Simulation summary

r²SCAN+rVV10 predicts that the reaction Si-N + H2 → Si-H + H-N of one molecule with one Si-N bond in a-SiN:H ([H] = 20 at.%, cell composition Si<sub>44</sub>N<sub>62</sub>H<sub>26</sub>) (single typical site: bond length 1.8 Å, Si under attack with 4 N neighbors, departing N with 3 Si neighbors and angles to the bond of 113° and 140°) (remark: this method missed its lab check on reaction energies; the glass is a bond-switching model) has an energy of reaction from the separated gas molecule and glass, negative when energetically favored of 1.29 eV.